First-principles data

r²SCAN run on H interstitial in amorphous In-Ta-O (In:Ta = 5:1) (remark: a learned potential made the glass; not checked against measurements) finished: standard deviation over sites of the lowest single-hop barrier for proton transfer to another O, charge +1 = 0.25 eV
DD-PBE0 run on substitutional H on an O site in amorphous tin zinc oxide (Sn/Zn = 2/1) (remark: a learned potential made the glass; not checked against measurements) finished: SD over sites of the lowest one-hop barrier, H moving among the metal atoms, q = +1 = 0.38 eV
r²SCAN run on interstitial H in amorphous In-Mg oxide (In:Mg = 5:1) (remark: a learned potential made the glass; not checked against measurements; in r2SCAN it would probably ionise first at some sites) finished: SD over sites of the lowest one-hop barrier, H moving among the metal atoms, q = -1 = 0.47 eV
HSE06 run on a-InGaZnO (In:Ga:Zn = 1:3:2) with one O atom replaced by F (remark: a learned potential made the glass; not checked against measurements; a lower hop is often missed; one hop doesn't show how mobile it is; the sites that gave a value needn't be typical) finished: σ over sites of the minimum single-hop migration barrier, F at q = +1 = 0.45 eV
r²SCAN run on amorphous indium zinc oxide (1:5 In:Zn) with one O replaced by F (remark: a learned potential made the glass; not checked against measurements; a lower hop is often missed; one hop doesn't show how mobile it is; the sites that gave a value needn't be typical) finished: σ over sites of the minimum single-hop migration barrier, F at q = +1 = 0.42 eV
r²SCAN run on fluorine substituting for oxygen in amorphous InGaZnO₄ (remark: a learned potential made the glass; not checked against measurements; a lower hop is often missed; one hop doesn't show how mobile it is; the sites that gave a value needn't be typical) finished: σ over sites of the minimum single-hop migration barrier, F at q = +1 = 0.49 eV
r²SCAN run on interstitial O in amorphous In-Ga oxide (In:Ga = 1:5) (remark: a learned potential made the glass; not checked against measurements; a lower hop is often missed) finished: standard deviation over sites of the lowest single-hop barrier (charge -2, the spare oxide ion moves on) = 0.25 eV
HISS run on oxygen vacancy in amorphous In–Zn–O (In:Zn = 2:1) (remark: a learned potential made the glass; not checked against measurements) finished: SD over sites of the lowest one-hop vacancy diffusion barrier, charge state +2 = 0.32 eV
r²SCAN run on amorphous gallium zinc oxide (2:1 Ga:Zn) with one O replaced by Cl (remark: a learned potential made the glass; not checked against measurements; a lower hop is often missed; one hop doesn't show how mobile it is) finished: σ over sites of the minimum single-hop migration barrier, Cl at q = +1 = 0.84 eV
r²SCAN run on a-In-Mg-Zn-O (In:Mg:Zn = 3:1:2) containing an H_i defect (remark: a learned potential made the glass; not checked against measurements) finished: standard deviation over sites of the lowest single-hop barrier for proton transfer to another O, charge +1 = 0.26 eV
HSE06 run on oxygen vacancy in amorphous In–Ge–O (In:Ge = 5:1) (remark: a learned potential made the glass; not checked against measurements) finished: SD over sites of the lowest one-hop vacancy diffusion barrier, charge state +2 = 0.32 eV